First-principles data

YLaBa₂Se₄ [No. 10], neutral Y_Ba (site 1 of 2), 32-atom cell, from the pure elements
functional: r2SCAN meta-GGA
defect formation energy: 1.7 eV

Mn₆CaAs₄ [No. 187], neutral Va_Mn (11-fold site), 33-atom cell, from the pure elements
functional: DFT-LDA
remark: not the ground state; doubtful: it includes the strain energy of another functional's geometry
defect formation energy: 1.0 eV

Ga2Al3 [R-3m], neutral Al vacancy (next to 9 Al and 3 Ga), 65-atom cell, Al-rich
functional: PET-OMat-S (machine-learned potential)
defect formation energy: 0.4 eV

AlIn₃NP₃ [No. 160], neutral Va_Al (site 2 of 2), 48-atom cell, from the pure elements
functional: BEEF-vdW
remark: doubtful: it includes the strain energy of another functional's geometry
defect formation energy: 2.8 eV